{"formula": "reaction Mo((CH3)3CN)2(N(CH3)2)2* → Mo((CH3)3CN)(N(CH3)2)2* + (CH3)3CN* on Mo(110) precovered with 3.4 N(CH3)2 per nm²", "case": "lateral cell area: 1.75 nm²", "xc": "optB88-vdW//rev-vdW-DF2", "remark": "the same calculation in rev-vdW-DF2 missed its lab check on clean surfaces' barriers", "activation barrier relative to the adsorbed reactant [eV]": 1.32, "apparent activation barrier, referenced to the gas-phase reactant [eV]": 0.41}
{"formula": "CHCHCH(ads) → C₂H₂(ads) + CH(ads) on Ni(111)", "xc": "optB88-vdW//rev-vdW-DF2", "remark": "the same calculation in rev-vdW-DF2 missed its lab check; the saddle has no imaginary mode on a rigid slab; the barrier may be too low, as DFT didn't follow the whole path", "activation barrier relative to the adsorbed reactant [eV]": 0.83}